Q: What does r2SCAN + SOC give for electrons in NaHg2O2I (P6222)?
A: The Seebeck coefficient S at T = 300 K and doping concentration 1e+18 cm⁻³ is -402 uV/K, the Seebeck coefficient S at T = 300 K and doping concentration 1e+19 cm⁻³ is -211 uV/K and the Seebeck coefficient S at T = 300 K and doping concentration 1e+20 cm⁻³ is -70 uV/K.